Computed values

We ran r2SCAN meta-GGA on Ni<sub>Co</sub>[0] (site 3 of 5) in Fe<sub>5</sub>Co<sub>5</sub>PtNi intermetallic [Imm2] (supercell of 24 atoms) and found that its average displacement of first-nearest-neighbor atoms away from the defect site is 0.016 Å and its greatest distance moved by any host atom is 0.020 Å.
When ordered PdSe<sub>0.5</sub>Te<sub>1.25</sub>S<sub>0.25</sub> [P1] is calculated with HSE06 hybrid DFT, the calculated VBM–CBM gap is 0.0 eV.
When Ge<sub>Ga</sub> in indium gallium aluminum arsenide (In<sub>3</sub>Ga<sub>2</sub>AlAs<sub>6</sub>) [Pmm2] (1 of 4 replaced) is calculated with r2SCAN+SOC (remark: doubtful), the substitutional energy is 1.4 eV.
When a (0001)-oriented surface of manganese gallium silicide (Mn<sub>2</sub>Ga<sub>2</sub>Si) [P-3m1] (5.0 Å thick film) is calculated with r2SCAN meta-GGA, the average nearest-neighbor distance is 2.534 Å, the separation of the film's two opposite outermost atomic planes is 3.954 Å and the shortest interatomic contact is 2.488 Å.